Calculated properties

compound; case; theory; remark; result
bare RuAl(110) surface; ordered monolayer of the thiol C11H25NS (R-SH → RS* + ½ H2, R = 11-aminoundecyl); rev-vdW-DF2; "not checked against measurements; r2SCAN+rVV10's magnetism here may be an artefact; a small difference, which magnifies errors"; "reaction energy per added molecule (on going from 3.19 to 3.99 per nm², negative if favourable) -3.5 eV; reaction energy per added molecule (on going from 3.99 to 5.32 per nm², negative if favourable) -2.3 eV"
amorphous Ga-Zn mixed oxide with a molar Ga-to-Zn ratio of 1:5; "Zn atom (neighbours O at 1.96, 2.00, 2.12 and 2.20 Å; H at 1.88 Å; nearest metal Zn at 2.74 Å; 1.88 Å from the defect) at an O vacancy holding one H (charge 0; as H on metal; the missing O was bonded to 4 Zn; nearest metals Zn at 1.9 Å, Zn at 1.9 Å, Zn at 2.2 Å, Zn at 2.7 Å and Zn at 2.9 Å)"; LAK on r2SCAN geometries; "a learned potential made the glass; it may ionize in a larger cell; this form is never the stable one in HSE06"; "net s spin on the atom (in its PAW sphere) 0.004 electrons; net p spin on the atom (in its PAW sphere) 0.005 electrons; net d spin on the atom (in its PAW sphere) 0.003 electrons"